interstitial Si near the interface of Si4O5N2 on Si(001) (1.6 Å into the Si from interface 1, bonded to 1 N + 1 O + 1 Si at charge +2, bonded to 2 Si at charge -1) was studied in HSE06 (remark: one site in one model; its depth differs with its charge; this method missed its lab check), where its isotropic Si-29 hyperfine coupling of the atom with the most spin (charge state -1) equals 3.4 MHz.